sphalerite zinc(II) selenide, P replacing Se, μ_tot(q = 0) = 1 μB, μ_tot(q = -1) = 0 μB; HISS (remark: such barriers missed their lab check, and real ones can be far lower); classical capture barrier from the configuration-coordinate curves (electron capture at charge 0) 0.76 eV
Co in Fm-3m, solute Si on the (111) surface, unreconstructed, with the B step (close-packed, with a triangular microfacet), on the vicinal (332) surface with terraces 11.3 Å wide, one Si per 7.3 Å of step, with Si in place of a top-layer Co atom at the step's foot; PBEsol; magnetic moment of Si 0.1 μB
0.25 ML O(fcc)/Ir(111)-(2×2), Si atom (bonded to 3 H and N) of intact adsorbed SiH3(NEt2), 0.98 nm⁻² coverage; r2SCAN+rVV10 (remark: at best metastable, as a reacted form is lower); shortest bond length Si-H 1.48 Å; longest bond length Si-H 1.49 Å; bond length Si-N 1.75 Å; height above the adsorbate-free surface's top heavy atom 2.7 Å
SiO2(101) (α-cristobalite, 4.9 single silanols/nm²), band of the O-H stretch of OH bonded to Si (one mode per cell) at the reacting site before the step O-SiMe3* + InMe3 → O-InMe2* + SiMe4 (earlier: SiMe3(NMe2) binds at O-H and loses NMe2 as HNMe2), 1.6 nm² supercell; PBEsol (remark: not checked against measurements; rough, from few k-points); infrared intensity (per cell, summed over both in-plane directions) 250 km/mol